Formula; System; Theory; Remark; ¹⁷O quadrupolar coupling constant C_Q [MHz]
amorphous InGaZnO4 (a-InGaZnO4); "O atom (bonded to 3 In; 3.06 Å from the defect) at interstitial H (charge -1; as H on metal; nearest metals Zn at 1.6 Å, In at 2.1 Å, Zn at 2.8 Å, In at 3.0 Å and Ga at 3.3 Å)"; HSE06 on r2SCAN geometries; "such values missed their lab check; a learned potential made the glass; usually not the lowest form at this charge"; 5.02